Calculations on a vacancy–iron defect pair (V_N–Fe_Ga) in alpha-gallium nitride (charge +1, spin 5/2, about Cs symmetry, nucleus: Ga with 3 N at 1.92 Å, 3.23 Å from the atom with the most spin) with DD-PBE0 on HSE06 geometries (remark: the isotropic part lacks core polarization) yield a ⁶⁹Ga isotropic hyperfine coupling of 11.5 MHz and an anisotropic part (A∥ − a_iso)/2 of the ⁶⁹Ga hyperfine interaction of 1.88 MHz.